Computed values

* Ca2PbF6 in P-3m1, +1% biaxial strain in the (11-20) plane: DFT (PBE) strain normal to the (11-20) plane -1.034 %
* SnSi6C7 in R3m, -1% (11-20) biaxial strain: DFT (PBE) strain normal to the (11-20) plane 0.382 %
* TiWGe in P-62m, -0.5% (11-20) biaxial strain: DFT (r2SCAN) strain normal to the (11-20) plane 0.525 %
* ZrBr3 in P6_3/mcm, +0.8% (11-20) biaxial strain: r2SCAN+D3(BJ) strain normal to the (11-20) plane -0.344 %
* AuNiPdSn in P3m1, +2.4% (11-20) biaxial strain: DFT (PBEsol) strain normal to the (11-20) plane -4.274 %
* Cd6S3SeTe2 in P3m1, +2% (11-20) biaxial strain: DFT (LDA) strain normal to the (11-20) plane -2.115 %
* CuInAl4S8 in R3m, -1% (11-20) biaxial strain: DFT (PBE) strain normal to the (11-20) plane 0.739 %
* Ti6InPb in P-6m2, -3% biaxial strain in the (11-20) plane: DFT (LDA) strain normal to the (11-20) plane 5.887 %
* WMo2N3 in P-6m2, +2% (11-20) biaxial strain: DFT (r2SCAN) strain normal to the (11-20) plane -1.425 %
* hexagonal NiSe, +1% (11-20) biaxial strain: DFT (LDA) strain normal to the (11-20) plane -1.206 %
* ScAlO3 in R32, +1.5% (11-20) biaxial strain: DFT (PBEsol) strain normal to the (11-20) plane -1.154 %
* In2NAs in R3m, +1.5% biaxial strain in the (11-20) plane: DFT (PBE) strain normal to the (11-20) plane -1.300 %
* SiGe in R3m, -1% (11-20) biaxial strain: DFT (PBEsol) strain normal to the (11-20) plane 0.510 %
* Nb5N6 in P6_3/mcm, +2% (11-20) biaxial strain: DFT (r2SCAN) strain normal to the (11-20) plane -1.278 %
* ScAl5N6 in R3, +3% biaxial strain in the (11-20) plane: DFT (LDA) strain normal to the (11-20) plane -2.393 %
* Al4HfZrC5 in R3m, -1% (11-20) biaxial strain: DFT (PBE) strain normal to the (11-20) plane 0.545 %